Simulation summary

monoclinic SnPbS4 (space group P21/c) | r2SCAN+rVV10 (remark: doubtful: the cell and its end members may not have kept one structure) | enthalpy of mixing ΔH_mix from the Pa-3 end members PbS2 and SnS2 -1.612 meV/atom
rhombohedral Sn3PbS8 (space group R-3) | LC-ωPBE (remark: doubtful: it includes the strain energy of another functional's geometry) | enthalpy of mixing ΔH_mix from the Pa-3 end members PbS2 and SnS2 0.461 meV/atom